When the gas-phase dissociation Si(OMe)3(Me-amd)⁻ → Si(OMe)3 + Me-amd⁻ (Me-amd: N,N'-dimethylacetamidinato) is calculated with ωB97M-V//ωB97X-D3(BJ) (remark: not checked against measurements; the ion is at best metastable; a dipole-bound anion wouldn't show in this basis), the dissociation energy at 0 K is 2.24 eV.

When the gas-phase dissociation TiCl(NMe2)2⁺ → TiCl(NMe2) + NMe2⁺ (rearranged) is calculated with ωB97M-V//ωB97X-D3(BJ) (remark: not checked against measurements), the dissociation energy at 0 K is 2.55 eV.

We ran r2SCAN ΔSCF on an In atom (neighbours O at 2.10, 2.17, 2.17 and 2.39 Å; H at 1.79 Å; nearest metal Zn at 3.02 Å; 1.79 Å from the defect) at an O vacancy with one H 2.7 Å away (charge -1; as H on metal; the missing O was bonded to 2 In and 2 Zn; the metals nearest to the vacant site are In at 1.7 Å, Zn at 1.9 Å, In at 2.0 Å, Zn at 2.7 Å and Ga at 3.6 Å) in amorphous phase of In-Ga-Zn-O with 5:1:6 cation stoichiometry (remark: not checked against measurements; a learned potential made the glass; it may ionize in a larger cell; metals trap two of the electrons, and in HSE06 such forms are almost never as stable as charge +1; without the cell's charged background, about 0.2 eV higher per unit of positive charge) and found that its core-level In 3d binding-energy shift (relative to its element's mean in the defect-free film) is -0.17 eV.

We ran DD-r2SCAN on a Mg atom occupying a Zr lattice site in baddeleyite (ZrO₂) (μ_tot(q = -1) = 1 μB, μ_tot(q = -2) = 0 μB) (remark: one charge is never the lowest (negative U)) and found that its transition level above valence band (-1/-2) is 1.48 eV and its transition level below conduction band (-1/-2) is 4.53 eV.

When a Ni atom occupying a Sc lattice site in cubic Sc₂O₃ [Ia3̄] (Wyckoff 8a site, 6-fold coordinated by O, mean neighbour distance 2.12 Å) is calculated with DFT-HSE06 (remark: a charge may not be stable; the carriers may be the host's own; this method missed its lab check), the highest stable charge is 3 e.

When Ru at the Σ11 (332)[1-10] symmetric tilt grain boundary in fcc Cu (substituting for Cu, 3.34 solute atoms per nm²) is calculated with DFT-r2SCAN, the shortest Ru-Ru distance is 2.53 Å, the shortest Ru-Cu distance is 2.58 Å, the Bader charge of the Ru solute is -0.13 e and the expansion normal to the boundary, relative to the clean one is 0.03 Å.

When BAs (F-43m) with Ge on 1.56% of the B sites (5.7×10²⁰ cm⁻³) (periodic array of neutral dopants, at the undoped r2SCAN lattice, no spin-orbit coupling) is calculated with LAK on r2SCAN geometries (remark: not checked against measurements), the number of free electrons per dopant is 1.

We ran DFT-r2SCAN on a vacancy on the Si site near the interface of the HfO₂/SiO₂ layers on Si(110) (0.6 Å into the Si from interface 4, the lower (110) face of Si against SiO2, at a site bonded to 1 O + 3 Si, Fermi level at the VBM of Si, against Si) (remark: one site in one model; includes a wider rearrangement of the stack; not checked against measurements) and found that its formation energy (charge -1) is 4.09 eV.

When an O atom (bonded to 2 In and 2 Zn; 2.79 Å from the defect) at an O vacancy with two H 4.3 Å away (charge 0; as two H on metals; the missing O was bonded to 4 In; the metals nearest to the vacant site are In at 2.2 Å, In at 2.7 Å, In at 2.7 Å, In at 2.9 Å and Zn at 3.0 Å) in amorphous In-Zn oxide (In:Zn = 1:2) is calculated with HSE06 on r2SCAN geometries (remark: such values missed their lab check; a learned potential made the glass; includes a lasting rearrangement of the glass), the quadrupole coupling C_Q of ¹⁷O is -1.80 MHz.

We ran DFT-r2SCAN on F on O's site in amorphous In-Ga oxide (In:Ga = 2:1) (at an O site originally bonded to In at 2.12 Å, In at 2.15 Å, In at 2.24 Å, In at 2.26 Å) (remark: a learned potential made the glass; not checked against measurements; one site in one model; it settled at another place or with other bonds; includes a lasting rearrangement of the glass) and found that its Fermi level, counted upwards from the conduction band minimum, at which the ion takes two electrons and parts into a neutral O vacancy and a distant ion (charge +1) is 1.27 eV.

We ran DFT-r2SCAN on H_i near the HfO₂/InP(001) interface with In termination (4.3 Å into the amorphous HfO2 from interface 1, the upper cation-terminated (001) face of InP against HfO2, bonded to 1 O at charge +1, bonded to 3 Hf at charge -1, Fermi level at the VBM of InP, against H2 molecules) (remark: one site in one model; its depth differs with its charge; not checked against measurements) and found that its formation energy (charge -1) is 2.11 eV.

When the etch step (*O)SiF3 + H(g) → *O• + SiHF3(g) (H• breaking the last Si-O back bond, from the Si side; once the site has reacted with 2 HF) on α-cristobalite SiO₂(101) with 4.9 F atoms per nm² (in-plane supercell area: 1.63 nm2) is calculated with r2SCAN+rVV10 (remark: not checked against measurements), the adsorption energy before reaction (negative if bound) is -0.07 eV.